unsupported (011) nanosheet comprising 8 cationic layers of orthorhombic Pca21-HfO2, polar axis c, at -3% biaxial strain, bare by r2SCAN+rVV10 (remark: not checked against measurements; it may have no barrier to the lower form; only metastable) => polar displacement at the film centre normalised to bulk, projected on the bulk polarisation direction 63 %, in-plane cation–anion polar displacement magnitude δ∥ at the film center 0.215 Å, polar displacement Δz (cation minus anion) in the central layers of the slab, toward the positive surface 0.073 Å
unsupported (001) nanosheet comprising 6 cationic layers of orthorhombic Pca21-ZrO2, polar axis c, at -3% biaxial strain, with 1 × (OH⁻ added on the positive face and H⁺ added on the negative face) per 25 Å² cell by r2SCAN+rVV10 (remark: not checked against measurements) => polar displacement at the film centre normalised to bulk, projected on the bulk polarisation direction 101 %, in-plane cation–anion polar displacement magnitude δ∥ at the film center 0.008 Å, polar displacement Δz (cation minus anion) in the central layers of the slab, toward the positive surface 0.318 Å
unsupported (111) nanosheet comprising 5 cationic layers of orthorhombic Pca21-Hf0.5Zr0.5O2, polar axis c, Hf and Zr in alternate planes, with 4 × (O replaced by NH) on each face per 45 Å² cell by r2SCAN+rVV10 (remark: not checked against measurements) => polar displacement at the film centre normalised to bulk, projected on the bulk polarisation direction 76 %, in-plane cation–anion polar displacement magnitude δ∥ at the film center 0.222 Å, polar displacement Δz (cation minus anion) in the central layers of the slab, toward the positive surface 0.062 Å